Formula  Space group  System  Functional  Remark  Result
BaLaNO  R3m  -2.4% biaxial strain in the (0001) plane, other dimensions held  HSE06 hybrid DFT  -  computed band gap Eg 1.69 eV
Hf4SnSSe9  Cm  -  rev-vdW-DF2  -  ΔHf -1.15 eV per atom
BiFe2F9  P321  on the lattice of BiCo2F9  HSE06 hybrid DFT  -  computed band gap Eg 3.70 eV
scheelite-type YVO4  I41/a  -  TM  -  directionally averaged hole effective mass (harmonic mean) 2.277 m_e
Rh₅Lu₂B₄  Fmmm, No. 69  -  r2SCAN+SOC  -  cell volume per atom 13.2 Å^3/atom
C₃H₃BrO₂  Cmc2₁, No. 36  -  PBEsol+D4  -  conduction-band effective mass 3.67 m_e
TiBaAs₂  P6₃/mmc, No. 194  -  DFT-LDA  -  D(E) averaged from about 0.2 eV below to about 0.2 eV above EF 0.291 states/eV per atom
NpPt  Cmcm  +2% biaxial strain in the (001) plane  HSE06 hybrid DFT  -  cell volume per atom 23.9 Å^3/atom
antiperovskite Sr₃GeO  Pnma, No. 62  ε_[010] = -1.2%, uniaxial  PBEsol0  doubtful: the k-mesh, or the interpolation on it, may be too coarse  computed lowest direct bandgap 1.352 eV
ScSiS₃  R3̄, No. 148  -  HSE06+D3  -  computed band gap Eg 2.09 eV
Ag₂SrGeS₃Se  P2₁, No. 4  -  DFT (PBEsol)  -  cell volume per atom 22.5 Å^3/atom
Li₂Au  Immm, No. 71  -  PET-OMat-S (machine-learned potential)  -  ΔHf -0.48 eV per atom